Calculated properties

crystal & system & method & remark & E$_{TS}$ − E$_{IS}$, with the adsorbed reactant as initial state [eV] \\
\hline
reaction Ru(hfac)2(CO)2* → Ru(hfac)2(CO)* + CO* on Ru(0001) precovered with 5.0 O per nm² & 1.59 nm² cell, hfac: hexafluoroacetylacetonate & RPBE//rev-vdW-DF2 & the reactant is unbound in this method, so this means little & 0.18 \\
reaction Hf(MeCp)(NH2)* → Hf(MeCp)* + NH2* on Hf/N-terminated HfN(100) & - & r2SCAN+rVV10//rev-vdW-DF2 & the same calculation in rev-vdW-DF2 missed its lab check & 1.46 \\